First-principles data

ScMnGe in P$\bar{6}$2m, No. 189 by r2SCAN meta-GGA → volume dependence of the magnetic moment, ∂ln m/∂ln V 0.75, bulk modulus under hydrostatic loading 92.1 GPa
Na3TcO5 in P3121 by r2SCAN shifted to the HSE06 gap → refractive index for 589 nm light polarised normal to the c axis 2.15, refractive index at 589 nm for light polarized along c 2.17
CuAlI$_{2}$Cl$_{2}$ in C2, No. 5 by r2SCAN+rVV10 → electron effective mass at 5° from the normal to the ab plane 0.32 m0, electron effective mass along b 0.41 m0, effective electron mass at 5° to the a direction 0.53 m0
Ba$_{3}$Bi$_{2}$FeO$_{9}$ in P$\bar{3}$m1, No. 164 by r2SCAN+U → electric field gradient (EFG) V$_{zz}$ at bismuth nuclei 1.29 ×10²¹ V/m², η$_{Q}$(Bi) 0.06, Bi NQCC (absolute value) 13.2 MHz, highest nuclear quadrupole resonance frequency of bismuth 2.20 MHz, electric field gradient (EFG) V$_{zz}$ at iron nuclei 0.60 ×10²¹ V/m², η$_{Q}$(Fe) 0.37
IrIn$_{3}$Sn in C2/m, No. 12 by r2SCAN meta-GGA → nearest-neighbour Ir–In distance 2.69 Å, nearest-neighbour Ir–Sn distance 2.70 Å
SrSnV$_{2}$O$_{8}$ in P$\bar{3}$m1, No. 164 by r2SCAN meta-GGA → electron DOS effective mass 10 m0, effective density of states in the conduction band at 300 K 8.1e+20 cm^-3, energy difference between the first and second conduction bands 0.20 eV, hole mass 2.3 m0, m$_{dh}$* 4.0 m0, N$_{v}$ at 300 K 2e+20 cm^-3
MnPO$_{4}$ in P$\bar{1}$, No. 2 by r2SCAN+U shifted to the HSE06 gap → long-wavelength index of refraction 1.81, ion-clamped dielectric constant 3.28, n at 589 nm 1.87, long-wavelength refractive-index anisotropy 0.255, birefringence at a wavelength of 589 nm 0.305, Abbe no. 16; vs experiment: MnPO4 (purpurite, Pnma): refractive index = 1.92 (single crystal, at 589 nm, greatest principal value), size of the birefringence = 0.07 (at 589 nm)
La$_{4}$Pt$_{3}$Cu in Pm, No. 6 by r2SCAN meta-GGA → 44 component of the elastic stiffness tensor in Voigt notation 19.1 GPa, 55 component of the elastic stiffness tensor in Voigt notation 15.8 GPa, 66 component of the elastic stiffness tensor in Voigt notation 28.1 GPa, 15 component of the elastic stiffness tensor in Voigt notation -2.8 GPa, 25 component of the elastic stiffness tensor in Voigt notation 0.0 GPa, 35 component of the elastic stiffness tensor in Voigt notation 3.1 GPa
LiBa$_{2}$AlGe$_{2}$ in Ibam, No. 72 by r2SCAN meta-GGA → real permittivity ε′ at 633 nm 15, optical dielectric constant (imaginary part, 633 nm) 17
PbBiVO$_{5}$ in P$\bar{1}$, No. 2 by r2SCAN meta-GGA → r2SCAN gap without SOC 3.12 eV
Pd7As2Te in I4/mmm by r2SCAN meta-GGA → per-atom electron population of the occupied Pd(4d) states 9.2, occupied Pd 4d band centre relative to E$_{F}$ -3.15 eV, per-atom electron population of the occupied As(4s) states 1.6, occupied As 4s band centre relative to E$_{F}$ -12.42 eV, per-atom electron population of the occupied As(4p) states 3.5, occupied As 4p band centre relative to E$_{F}$ -5.08 eV
Y$_{3}$Cu$_{2}$Au$_{4}$ in C2/m, No. 12 by r2SCAN meta-GGA → per-atom electron population of the occupied Y(4d) states 2.1, occupied Y 4d band centre relative to E$_{F}$ -2.71 eV, per-atom electron population of the occupied Cu(3d) states 9.8, occupied Cu 3d band centre relative to E$_{F}$ -2.75 eV, per-atom electron population of the occupied Au(5d) states 9.6, occupied Au 5d band centre relative to E$_{F}$ -5.03 eV
WCl$_{5}$ in C2/m, No. 12 by r2SCAN+U+rVV10 → nearest-neighbour W–Cl distance 2.27 Å
Sr$_{2}$Mg$_{6}$IrPt in Fm$\bar{3}$m, No. 225 by r2SCAN meta-GGA → formation energy per atom -0.35 eV per atom
Ba$_{2}$CrPaS$_{6}$ in P2$_{1}$/c, No. 14 by r2SCAN meta-GGA → mean combined spin moment of each Cr atom and the polarization it induces 3 Bohr magnetons
La$_{3}$MgO in Pmmm, No. 47 by r2SCAN+rVV10 → O NQCC (absolute value) 1.45 MHz, highest nuclear quadrupole resonance frequency of oxygen 0.427 MHz